Computed values

Compound, Case, Functional, Remark, Piezoelectric constant d33 [pm/V], Piezoelectric constant d31 [pm/V], Piezoelectric constant d15 [pm/V], "Piezoelectric constant d33,f of a clamped film (along c) [pm/V]"
"GaN (wurtzite), Mg content 25% and Nb content 12.5% of cation sites", "fully relaxed, single Ga30Mg12Nb6N48 SQS, single domain", PBEsol, the same calculation in r2SCAN+rVV10 missed its lab check, 7.7, -3.1, -3.6, 5.25
"Al0.67Sc0.33N (wurtzite), Zn content 2.08% and Hf content 2.08% of cation sites", "fully relaxed, single Al30Sc16HfZnN48 SQS, single domain", LDA, the same calculation in r2SCAN+rVV10 missed its lab check, 37.9, -13.3, -2.5, 16.74